Computed values

hydroxylated α-cristobalite SiO$_2$(101) (single silanols, 4.9 OH/nm²), band of the antisymmetric Si-O stretch of O bonded to two Si (2 modes per cell) at the reacting site after the step O-H* + SiPh(OMe)3 → O-SiPh(OMe)2* + MeOH, 1.6 nm² supercell; r2SCAN+rVV10 (remark: such values missed their lab check in r2SCAN+rVV10; the product may have lower forms); intensity-weighted centroid of the harmonic frequencies: 1158 1/cm; ν̃_harm with H replaced by ²H: 1154 1/cm